H-capped Si0.5Ge0.5(100)-(2×1) surface (one H per dimer atom) to which 0.8 O per nm² have been added, recoil ejection of SiH from the surface, kick along the outward normal to the group SiH as a whole, which has 1 Si-Si, 1 Si-Ge and 1 Si-O bonds to the surface and whose Si lies 1.38 Å below the highest atom, 1.22 nm² cell at 0 K, one trajectory after a recoil of 11.85 eV by r²SCAN molecular dynamics => force pulling the SiH fragment back toward the surface at 6.12 fs 4.80 eV/Å, force pulling the SiH fragment back toward the surface at 12.2 fs 6.32 eV/Å, force pulling the SiH fragment back toward the surface at 20.71 fs 4.37 eV/Å, force pulling the SiH fragment back toward the surface at 29.8 fs 2.86 eV/Å, force pulling the SiH fragment back toward the surface at 42.01 fs 1.63 eV/Å, force pulling the SiH fragment back toward the surface at 57.04 fs 0.99 eV/Å